Q: What does PET-OMat-S (machine-learned potential) give for a (110) slab of Ni₂MoGe₃ (space group #26) (d_slab = 9.8 Å)?
A: The γ_surf is 1.56 J/m².

Task: estimate the DFT-HSE06 result for a phosphorus-for-nitrogen substitution (PN) in inverse perovskite Ti₃InN (substitution level 1/8).
Answer: theoretical gap between the highest occupied and lowest unoccupied levels 0.000 eV

Task: estimate the N12 result for CaMgCo₃O₈ (space group #8).
Answer: average DOS within approximately ±0.4 eV of the Fermi level 0.500 states/eV per atom, spin polarization near EF -67.64 % and highest spin moment of any atom 0.623 μ_B

Q: What does DFT-PBEsol give for a (010) slab of MgLu₂TiO₆ (space group #14) (d_slab = 5.5 Å)?
A: The electron affinity χ is 2.52 eV.

Task: estimate the r²SCAN+SOC result for a (010) slab of Ag₂GeSTe₂ (space group #36) (d_slab = 10.9 Å) (remark: doubtful: it includes the strain energy of another functional's geometry).
Answer: γ_surf 0.21 J/m²

Q: What does DFT-r2SCAN give for a neutral titanium vacancy (VTi) in Ti₂TaZn₆ (space group #191) (27-site supercell)?
A: The avg. 1NN radial relaxation around the defect (+ outward, − inward) is -0.004 Å and the max. displacement of host atoms is 0.077 Å.

Q: What does SevenNet-l3i5 (machine-learned potential) give for Hf3S (space group I-4) (remark: doubtful)?
A: The highest phonon frequency at q = 0 for the cell used in the calculation is 235.0 cm^-1.

Task: estimate the r²SCAN+D3(BJ) result for TaNbSn3S7Se3 (space group Cm).
Answer: alloy formation enthalpy from the Cm parent compounds Nb₂Sn₃S₇Se₃ and Ta₂Sn₃S₇Se₃ -1.209 meV per atom

Task: estimate the DFT-PBEsol result for WRu₂Zn (space group #123).
Answer: elastic constant C13 197.8 GPa, elastic constant C33 341.6 GPa, elastic constant C44 120.9 GPa, Poisson's ratio (Hill) 0.337, vL (polycrystal) 5.322 km/s and aggregate shear-wave velocity VS 2.640 km/s

Task: estimate the OFR2 result for a (101̄0) slab of Y₂Pt₄InAl (space group #164) (d_slab = 11.5 Å) (remark: doubtful: it includes the strain energy of another functional's geometry).
Answer: γ_surf 1.76 J/m²

Task: estimate the PET-OMat-S (machine-learned potential) result for a (100) slab of FeCo₈ (space group #139) (d_slab = 3.7 Å).
Answer: γ_surf 2.54 J/m²

Q: What does DFT-PBEsol give for ordered Mg₀.₂Zn₀.₈Sc (space group #123) (remark: without LO-TO splitting)?
A: The highest Γ-point phonon frequency is 251 cm^-1.